Calculated properties

* Li impurity at the Sigma 3 (111) symmetric tilt boundary about [1$\bar{1}$0] in bcc Mo, most stable site, solute coverage of 1 atom per 0.69 nm²: r2SCAN meta-GGA shortest Li-Mo distance from the solute 2.21 Å, Bader charge of the Li solute 0.78 e, Voronoi volume of the Li solute 12.9 Å³